Calculated properties

crystal & symmetry & system & method & remark & result \\
\hline
reaction Ir(EtCp)(cod)* → Ir(EtCp)* + cod* on Si-terminated IrSi(011) (axes b < a < c) & - & cod: 1,5-cyclooctadiene & r2SCAN+rVV10//rev-vdW-DF2 & this method puts whole depositions too far uphill & reaction energy (each species adsorbed separately) -2.68 eV \\
isolated neutral Ne–Br atom pair & - & lowest electronic state found, relative to the separated-atom limit & scalar-relativistic r2SCAN & not checked against measurements & interaction energy (1 Å apart) 56.17 eV; interaction energy (1.1 Å apart) 36.33 eV; interaction energy (1.2 Å apart) 24.40 eV; interaction energy (1.3 Å apart) 16.89 eV; interaction energy (1.4 Å apart) 11.87 eV; interaction energy (1.5 Å apart) 8.342 eV \\
gaseous Ir(dmae) & - & name: (2-dimethylaminoethoxo)iridium & ωB97M-V//ωB97X-D3(BJ) & - & change in the cation's energy on relaxing from the neutral's geometry -0.20 eV \\
dissociative electron ionisation of an isolated LuCl$_{2}$ molecule into LuCl⁺, atomic chlorine and 2 outgoing electrons & - & - & PBE0-D3(BJ)//ωB97X-D3(BJ) & not checked against measurements & thermochemical threshold energy at 0 K 11.51 eV \\
a-Al$_{2}$O$_{3}$ (7.2 OH/nm²) & - & Cl atom (in Cl3Hf; bonded to Hf, and to Al of the surface) of the adsorbed product of the step O-H* + HfCl4 → O-HfCl3* + HCl, coverage = 0.90/nm2 & r2SCAN ΔSCF on r2SCAN+rVV10 geometries & not checked against measurements; one small patch, and a learned potential made the glass; the surface is metastable, as it has a lower form; the product may have lower forms & core-level Cl 2p3/2 binding-energy shift (relative to Cl bonded to Hf in gaseous HfCl4) -2.52 eV; initial-state part of the Cl 2p3/2 shift (relative to Cl bonded to Hf in gaseous HfCl4) -1.70 eV; final-state (screening) part of the Cl 2p3/2 shift (relative to Cl bonded to Hf in gaseous HfCl4) -0.82 eV \\
Cu monomer on Mo(110) with a quarter of the first-layer atoms replaced by Ti & - & - & transition-state theory on RPBE with r2SCAN+rVV10's prefactor & not checked against measurements; the added element's arrangement is assumed & rate per path of hopping in the easiest direction (25 °C) 1.7e+06 s⁻¹; rate per path of hopping in the easiest direction (100 °C) 2.8e+07 s⁻¹; rate per path of hopping in the easiest direction (250 °C) 6.8e+08 s⁻¹; rate per path of hopping in the easiest direction (400 °C) 4e+09 s⁻¹ \\
CoB & Pnma & - & rev-vdW-DF2 & not checked against measurements & harmonic free energy of formation at 200 °C -0.408 eV/atom; harmonic free energy of formation at 300 °C -0.407 eV/atom; harmonic free energy of formation at 400 °C -0.407 eV/atom \\
gaseous SnCl(NMe2)2 & - & name: chlorobis(dimethylamido)tin & ωB97M-V//ωB97X-D3(BJ) & spin-contaminated & N 2p share of the orbital emptied by vertical ionization 54 %; Sn 5s share of the orbital emptied by vertical ionization 13 %; Sn 5p share of the orbital emptied by vertical ionization 12 %; H 1s share of the orbital emptied by vertical ionization 10 %; Cl 3p share of the orbital emptied by vertical ionization 5 %; root-mean-square radius of the orbital emptied by vertical ionization 2.0 Å \\
O vacancy with added F near the interface of amorphous HfO2 on monolayer MoS2 & - & within non-crystalline HfO$_{2}$, 1.1 Å from interface no. 1 & HSE06+D3(BJ) & one site in one model & net spin moment (charge state +1) 0.00 μB; length of the F atom's shortest bond, to Hf (charge state +1) 2.069 Å; intrinsic atomic orbital (IAO) charge of the F atom (charge state +1) -0.50 e \\
GaH + OH dissociation channel of the isolated GaH(OH) molecule & - & - & B2GP-PLYP-D3(BJ)//ωB97X-D3(BJ) & not checked against measurements & bond dissociation energy at 0 K 2.97 eV \\
reaction Ir(acac)(CO)2* → Ir(CH3C(O)CC(CH3)O)(CO)2* + H* on Ir(111) precovered with 5.0 O per nm² & - & 1.61 nm² cell, acac: acetylacetonate & optB88-vdW//rev-vdW-DF2 & this method puts whole depositions too far uphill & reaction energy (each species adsorbed separately) -0.02 eV \\
clean W(110) surface & - & reaction TaCl5 → TaCl4* + Cl* at a full inhibitor layer of aniline (bound by aniline → C6H6N* + ½ H2; 2.0 per nm²), less one molecule per cell,, surface cell area 1.48 nm² & optB88-vdW//r2SCAN+rVV10 & not checked against measurements; the inhibitors move aside, over an unknown barrier & transition-state energy (relative to the separated reactants) -4.29 eV; activation barrier (from the adsorbed state) 0.04 eV; reaction energy (from the separated reactants to the adsorbed products) -4.30 eV \\
the aqueous cleavage of the Al-N bond of [Al(OH)3-NH2]⁻ (a cluster model of AlN in an alkali) by HCl & - & 3 further explicit waters, etchant at 1 mol/L, its parts already together, a path on which the metal first binds the new group & DLPNO-CCSD(T)/CBS//B3LYP-D4 plus ωB97M-V/SMD solvation & this method missed its lab check; includes the metal's uptake of water; the metal may hold too few waters & Gibbs energy of the reactant complex relative to the separated reactants (25 °C) -114.0 kJ/mol; Gibbs energy of the first transition state relative to the separated reactants (Al-Cl forms, 25 °C) -100.1 kJ/mol; Gibbs energy of the intermediate relative to the separated reactants (with the bond whole and a new group other than water on the metal, 25 °C) -110.8 kJ/mol; Gibbs energy of the second transition state relative to the separated reactants (Al-N breaks, 25 °C) -74.0 kJ/mol; Gibbs energy of the product complex relative to the separated reactants (25 °C) -93.2 kJ/mol \\
InGaZnO$_{4}$ (IGZO) & P2/m, No. 10 & substitutional silver impurity at the gallium site, Ga and Zn ordered in rows, charge +1, spin 1/2, about Cs symmetry, nucleus: Zn with 4 O at 1.95 to 1.99 Å, 1.99 Å from the atom with the most spin, mean of 2 alike & PBEsol on HSE06 geometries & - & quadrupole coupling eQVzz/h of ⁶⁷Zn 7.60 MHz; net spin on the atom (in its Voronoi cell) 0.023 electrons \\
gas-phase reaction WCl5(NHtBu) → WCl5 + NHtBu & - & - & PBE0-D3(BJ) & - & W-N distance to the leaving ligand in the reactant 1.925 Å; total Wiberg-Mayer bond order to the leaving ligand 1.18; relaxed force constant of the bond that breaks 346 N/m; Bader charge on the leaving ligand in the reactant -0.19 e; electronic dissociation energy to unrelaxed fragments 342 kJ/mol \\
bare wurtzite ZnO(10-10) & - & recoil ejection of O from the surface, O knocked outward at 0° to the surface normal, no atom higher, 3 O-Zn bonds to the substrate, 1.34 nm² supercell at 0 K & RPBE on r2SCAN geometries & not checked against measurements & frozen-atom removal energy (to take neutral O far away with every atom frozen) 5.47 eV \\